DFT results

With rVV10, we obtain for ordered Hf0.75Zr0.25S0.5Se1.5 [Pm, No. 6] a calculated smallest direct gap of 0.620 eV.

With HSE12, we obtain for a (11-20) slab of ordered Mg0.5Cd0.5Te [R3m, No. 160] (4.6 Å slab) a calculated smallest direct gap of 3.415 eV.

Calculations on pyrite-type ruthenium diselenide with AM05 yield a calculated smallest direct gap of 0.654 eV.

When bulk ZnSe (cubic, F-43m) is measured, the band gap is 2.6 eV. Calculations on a (11-20) slab of zinc selenide [R3m, No. 160] (4.0 Å slab) with DFT (PBEsol) yield a calculated smallest direct gap of 2.693 eV.

With mTASK, we obtain for a (1 0 0) slab of CdSn4Te5 [I4, No. 79] (9.8 Å slab) a calculated smallest direct gap of 1.010 eV.

With HISS, we obtain for a (0 0 1) slab of lead sesquioxide [P2_1/c, No. 14] (7.2 Å slab) a calculated smallest direct gap of 2.382 eV.

Calculations on a (1 0 0) slab of ordered Mg0.5Hg0.25Zn0.25Se [I-42m, No. 121] (5.9 Å slab) with DFT (PBEsol) yield a calculated smallest direct gap of 0.982 eV.

With HSEsol, we obtain for bismuth phosphate [Cmcm, No. 63] a calculated smallest direct gap of 5.389 eV.

Calculations on Ba2HgO2Br2 [C2/m, No. 12] with HSE06 hybrid DFT yield a calculated smallest direct gap of 5.099 eV.

With HISS+SOC, we obtain for a (11-20) slab of BaGaSnH [P3m1, No. 156] (11.3 Å slab) a calculated smallest direct gap of 1.014 eV.

Calculations on ordered Sn0.75Ge0.25O2 [Immm, No. 71] with TASK yield a calculated smallest direct gap of 2.723 eV.

With HISS, we obtain for a (1 1 0) slab of strontium peroxide [Immm, No. 71] (9.1 Å slab) a calculated smallest direct gap of 5.308 eV.

In the lab, CdS0.8Te0.2 (alloy, wurtzite, P63mc) shows an optical gap of 2.0 eV (film, direct allowed transition, optical transmission). Calculations on a (1 0 0) slab of ordered CdS0.8Te0.2 [I-4m2, No. 119] (8.5 Å slab) with r2SCAN meta-GGA yield a calculated smallest direct gap of 1.392 eV.

Calculations on a (100)-oriented film of YInGaN3 (~11 Å thick, indexed on the ordered crystal's axes) with HISS yield a calculated smallest direct gap of 3.117 eV.

With HSE06 hybrid DFT, we obtain for a (11-20) slab of BaBePH [P3m1, No. 156] (6.0 Å slab) a calculated smallest direct gap of 2.106 eV.

With r2SCAN meta-GGA, we obtain for the (101) surface of AuGaSe2 [P42/m] (17.6 Å film) a calculated smallest direct gap of 2.233 eV.